Formula & Symmetry & Case & Functional & Result \\
\hline
PbTiO3 & Pm & In substituting for Pb, 1 in 6 & MACE-MPA-0 (machine-learned potential) & ΔE_sub 0.98 eV \\
Hf2ZrS6 & - & sheet & PBEsol & cell parameter a 6.250 Å; height difference Δz between the highest and lowest atoms 2.899 Å \\
AlCl3 & - & neutral Al-on-Cl antisite in a sheet, 32-atom cell & r2SCAN & height difference Δz between the highest and lowest atoms 2.827 Å; mean outward NN displacement Δr around the defect 0.154 Å; maximum displacement of a host atom from its unrelaxed position 0.414 Å \\
CaFCl (11-20) & #194 & 5.9 Å thin film & PBE+D3(BJ) & EA 1.90 eV \\
aluminum gallium arsenide (Al2GaAs3) & #156 & (11-20) facet, 8.0 Å thin film & SCAN & IP 5.49 eV \\
Hf2Ni3Si4 & Cmce & (110) surface, 4.8 Å film & r2SCAN & average distance from each atom to its closest neighbor 2.337 Å; z_max − z_min of the slab's atomic positions 3.819 Å; shortest nearest-neighbor distance 2.199 Å \\
chalcopyrite CdGeAs2 (110) & - & 8.4 Å thin film & PBEsol & average distance from each atom to its closest neighbor 2.463 Å; z_max − z_min of the slab's atomic positions 7.289 Å; shortest nearest-neighbor distance 2.347 Å \\
Al4GaAs3Sb2 & #8 & Al_i×, 30 atoms per supercell & PBE & maximum displacement of a host atom from its unrelaxed position 0.144 Å \\